- gas-phase reaction Al(iPr)Cl2 → AlHCl2 + propene: transition-state theory on CCSD(T)//PBE0-D3(BJ) (remark: not checked against measurements) log10 of the high-pressure rate constant in s⁻¹ (200 °C) -4.5, log10 of the high-pressure rate constant in s⁻¹ (300 °C) -1.4, log10 of the high-pressure rate constant in s⁻¹ (400 °C) 0.7
- gas-phase reaction Hf(tBu)(NMe2)3 → HfH(NMe2)3 + Me2C=CH2: transition-state theory on ωB97M-V//PBE0-D3(BJ) (remark: not checked against measurements) log10 of the high-pressure rate constant in s⁻¹ (200 °C) -2.9, log10 of the high-pressure rate constant in s⁻¹ (300 °C) 0.0, log10 of the high-pressure rate constant in s⁻¹ (400 °C) 2.0
- gas-phase reaction InH2(NHtBu) → InH + tBuNH2: transition-state theory on ωB97M(2)//PBE0-D3(BJ) (remark: not checked against measurements) log10 of the high-pressure rate constant in s⁻¹ (200 °C) -9.2, log10 of the high-pressure rate constant in s⁻¹ (300 °C) -5.3, log10 of the high-pressure rate constant in s⁻¹ (400 °C) -2.5
- the gas-phase reaction AlMe2(NHMe) → AlHMe2 + HN=CH2: transition-state theory on r²SCAN-D4//PBE0-D3(BJ) (remark: not checked against measurements; the saddle lies below the separated products) log10 of the high-pressure rate constant in s⁻¹ (200 °C) -5.3, log10 of the high-pressure rate constant in s⁻¹ (300 °C) -1.5, log10 of the high-pressure rate constant in s⁻¹ (400 °C) 0.7
- gas-phase reaction Sn(OiPr)2 → SnH(OiPr) + Me2CO: transition-state theory on r²SCAN-D4//PBE0-D3(BJ) (remark: not checked against measurements; the saddle lies below the separated products) log10 of the high-pressure rate constant in s⁻¹ (200 °C) 2.3, log10 of the high-pressure rate constant in s⁻¹ (300 °C) 4.2, log10 of the high-pressure rate constant in s⁻¹ (400 °C) 5.6
- gas-phase reaction BiH2(NEtMe) → BiH2(NHMe) + C2H4: transition-state theory on r²SCAN-D4//PBE0-D3(BJ) (remark: not checked against measurements) log10 of the high-pressure rate constant in s⁻¹ (200 °C) -11.9, log10 of the high-pressure rate constant in s⁻¹ (300 °C) -7.5, log10 of the high-pressure rate constant in s⁻¹ (400 °C) -4.4
- the gas-phase reaction TaCl4(NHMe) → TaHCl4 + HN=CH2: transition-state theory on r²SCAN-D4//PBE0-D3(BJ) (remark: not checked against measurements; the saddle lies below the separated products) log10 of the high-pressure rate constant in s⁻¹ (200 °C) -8.2, log10 of the high-pressure rate constant in s⁻¹ (300 °C) -4.5, log10 of the high-pressure rate constant in s⁻¹ (400 °C) -1.9
- gas-phase reaction BiH2(OEt) → BiH + EtOH: transition-state theory on CCSD(T)//PBE0-D3(BJ) (remark: not checked against measurements; the products need a change of spin) log10 of the high-pressure rate constant in s⁻¹ (200 °C) -2.9, log10 of the high-pressure rate constant in s⁻¹ (300 °C) 0.0, log10 of the high-pressure rate constant in s⁻¹ (400 °C) 2.0
- gas-phase reaction Si(NMe2)3(OMe) → SiH(NMe2)3 + HCHO: transition-state theory on ωB97M(2)//PBE0-D3(BJ) (remark: not checked against measurements) log10 of the high-pressure rate constant in s⁻¹ (200 °C) -22.4, log10 of the high-pressure rate constant in s⁻¹ (300 °C) -16.3, log10 of the high-pressure rate constant in s⁻¹ (400 °C) -12.0
- gas-phase reaction ZnCl(NHiPr) → ZnHCl + HN=CMe2: transition-state theory on ωB97M(2)//PBE0-D3(BJ) (remark: not checked against measurements) log10 of the high-pressure rate constant in s⁻¹ (200 °C) -5.6, log10 of the high-pressure rate constant in s⁻¹ (300 °C) -2.3, log10 of the high-pressure rate constant in s⁻¹ (400 °C) 0.0
- the gas-phase reaction GeCl3(NHMe) → GeHCl3 + HN=CH2: transition-state theory on ωB97M(2)//PBE0-D3(BJ) (remark: not checked against measurements) log10 of the high-pressure rate constant in s⁻¹ (200 °C) -23.5, log10 of the high-pressure rate constant in s⁻¹ (300 °C) -17.2, log10 of the high-pressure rate constant in s⁻¹ (400 °C) -12.7
- gas-phase reaction GeMe3(NHiPr) → GeHMe3 + HN=CMe2: transition-state theory on PBE0-D3(BJ) (remark: not checked against measurements) log10 of the high-pressure rate constant in s⁻¹ (200 °C) -18.9, log10 of the high-pressure rate constant in s⁻¹ (300 °C) -13.4, log10 of the high-pressure rate constant in s⁻¹ (400 °C) -9.4
- gas-phase reaction InH2(NMe2) → InH3 + MeN=CH2: transition-state theory on ωB97M(2)//PBE0-D3(BJ) (remark: not checked against measurements) log10 of the high-pressure rate constant in s⁻¹ (200 °C) -2.9, log10 of the high-pressure rate constant in s⁻¹ (300 °C) -0.1, log10 of the high-pressure rate constant in s⁻¹ (400 °C) 2.0
- gas-phase reaction BiH2(iPr) → BiH3 + propene: transition-state theory on ωB97M-V (remark: not checked against measurements) log10 of the high-pressure rate constant in s⁻¹ (200 °C) -11.5, log10 of the high-pressure rate constant in s⁻¹ (300 °C) -7.1, log10 of the high-pressure rate constant in s⁻¹ (400 °C) -4.0
- gas-phase reaction Hf(NMe2)3(NEtMe) → Hf(NHMe)(NMe2)3 + C2H4: transition-state theory on ωB97M(2)//PBE0-D3(BJ) (remark: not checked against measurements) log10 of the high-pressure rate constant in s⁻¹ (200 °C) -17.8, log10 of the high-pressure rate constant in s⁻¹ (300 °C) -12.4, log10 of the high-pressure rate constant in s⁻¹ (400 °C) -8.5
- gas-phase reaction V(NtBu)(NMe2)3 → V(NtBu)H(NMe2)2 + MeN=CH2: transition-state theory on ωB97M(2)//PBE0-D3(BJ) (remark: not checked against measurements) log10 of the high-pressure rate constant in s⁻¹ (200 °C) -7.6, log10 of the high-pressure rate constant in s⁻¹ (300 °C) -4.0, log10 of the high-pressure rate constant in s⁻¹ (400 °C) -1.5
- the gas-phase reaction SnH3(OtBu) → SnH3(OH) + Me2C=CH2: transition-state theory on CCSD(T)//PBE0-D3(BJ) (remark: not checked against measurements) log10 of the high-pressure rate constant in s⁻¹ (200 °C) -13.6, log10 of the high-pressure rate constant in s⁻¹ (300 °C) -8.7, log10 of the high-pressure rate constant in s⁻¹ (400 °C) -5.3
- the gas-phase reaction Ga(NEtMe) → GaH + MeN=CHMe: transition-state theory on ωB97M-V//PBE0-D3(BJ) (remark: not checked against measurements; the saddle lies below the separated products) log10 of the high-pressure rate constant in s⁻¹ (200 °C) -1.7, log10 of the high-pressure rate constant in s⁻¹ (300 °C) 1.0, log10 of the high-pressure rate constant in s⁻¹ (400 °C) 3.0
- gas-phase reaction TeH(SMe) → Te + MeSH: transition-state theory on r²SCAN-D4//PBE0-D3(BJ) (remark: not checked against measurements; the saddle lies below the separated products; spin-orbit coupling is treated only roughly; the products need a change of spin) log10 of the high-pressure rate constant in s⁻¹ (200 °C) 0.3, log10 of the high-pressure rate constant in s⁻¹ (300 °C) 2.6, log10 of the high-pressure rate constant in s⁻¹ (400 °C) 4.1
- gas-phase reaction AlH2(SiH3) → AlH + SiH4: transition-state theory on PBE0-D3(BJ) (remark: not checked against measurements) log10 of the high-pressure rate constant in s⁻¹ (200 °C) -6.6, log10 of the high-pressure rate constant in s⁻¹ (300 °C) -3.3, log10 of the high-pressure rate constant in s⁻¹ (400 °C) -1.0
- the gas-phase reaction Bi(OiPr)3 → BiH(OiPr)2 + Me2CO: transition-state theory on ωB97M(2)//PBE0-D3(BJ) (remark: not checked against measurements) log10 of the high-pressure rate constant in s⁻¹ (200 °C) -3.5, log10 of the high-pressure rate constant in s⁻¹ (300 °C) -0.4, log10 of the high-pressure rate constant in s⁻¹ (400 °C) 1.7
- gas-phase reaction Se(NEt2)2 → Se(NHEt)(NEt2) + C2H4: transition-state theory on r²SCAN-D4//PBE0-D3(BJ) (remark: not checked against measurements) log10 of the high-pressure rate constant in s⁻¹ (200 °C) -13.5, log10 of the high-pressure rate constant in s⁻¹ (300 °C) -8.8, log10 of the high-pressure rate constant in s⁻¹ (400 °C) -5.5
- gas-phase reaction SiH3(NEtMe) → SiH4 + MeN=CHMe: transition-state theory on ωB97M(2)//PBE0-D3(BJ) (remark: not checked against measurements) log10 of the high-pressure rate constant in s⁻¹ (200 °C) -21.0, log10 of the high-pressure rate constant in s⁻¹ (300 °C) -15.0, log10 of the high-pressure rate constant in s⁻¹ (400 °C) -10.7
- the gas-phase reaction SnMe3(iPr) → SnHMe3 + propene: transition-state theory on ωB97M-V//PBE0-D3(BJ) (remark: not checked against measurements) log10 of the high-pressure rate constant in s⁻¹ (200 °C) -23.3, log10 of the high-pressure rate constant in s⁻¹ (300 °C) -16.9, log10 of the high-pressure rate constant in s⁻¹ (400 °C) -12.3